Computed values

Cl/Al(100) with 3.1 Cl atoms nm⁻² adsorbed on the originally clean surface, 1.27 nm² cell
functional: r2SCAN+rVV10
remark: a rebuilt layer, which a real surface needn't reach; from a provisional projection
pre-modification mean ICOHP of the Al-Al back bonds that survive, at surface Al that becomes bonded to 1 added Cl: -1.94 eV
average back-bond ICOHP to Al after surface modification (unbroken bonds, surface Al with 1 added Cl): -2.12 eV

amorphous phase of In-Ga-Zn-O with 4:2:3 cation stoichiometry, O atom (of a hydroxyl; neighbours In at 2.24 Å (which has 5 O), In at 2.26 Å (6 O), In at 2.32 Å (6 O); H at 0.984 Å; 0.98 Å from the defect) at interstitial H (charge -1; as a hydroxyl; nearest metals In at 2.3 Å, Zn at 2.5 Å, In at 2.6 Å, Zn at 2.8 Å and In at 2.9 Å)
functional: LAK ΔSCF on r2SCAN geometries
remark: a learned potential made the glass; metals trap two of the electrons, and in HSE06 such forms are almost never as stable as charge +1; includes a lasting rearrangement of the glass; without the cell's charged background, about 0.2 eV higher per unit of positive charge
O 1s binding energy relative to the average for oxygen in the defect-free film: 1.29 eV

amorphous Si3N4 with 4.3 NH2 and 4.3 NH per nm², reaction Mo(CO)6 → MoC6O6(NH2)* (in which the surface's Si-N bond parts, with what it took from the surface in brackets) at a full inhibitor layer of butyltrihydroxysilane (bound by Si(nBu)(OH)3 + NH2* → SiC4H11O3* + NH3; 3.4 per nm²), 1.16 nm² cell
functional: HSE06-D3(BJ)//r2SCAN+rVV10
remark: not checked against measurements; from a constrained structure, not a true saddle; its edge-sharing tetrahedra may be unusually reactive; one patch of a glass that a learned potential made; the slab has a lower form
ΔETS (vs. separated reactants): 3.96 eV
ETS − EIS, with the adsorbed state as initial state (IS): 4.49 eV
ΔETS, inhibited minus uninhibited surface, each at its best site: 3.08 eV

low-density amorphous structure of InGaZnO4 at 4.75 grams per cubic centimetre, Ga atom (with a share of the trapped electrons; neighbours O at 1.77, 1.89, 1.90 and 1.92 Å; nearest metal Ga at 2.70 Å; 2.16 Å from the defect) at an O vacancy (charge 0; the missing O was bonded to 1 In, 2 Ga and 1 Zn; nearest metals Ga at 1.6 Å, In at 2.1 Å, Ga at 2.2 Å, Zn at 2.5 Å and Ga at 2.9 Å)
functional: HSE06 ΔSCF on r2SCAN geometries
remark: not checked against measurements; a learned potential made the glass
Ga 2p binding energy relative to the average for gallium in the defect-free film: -0.41 eV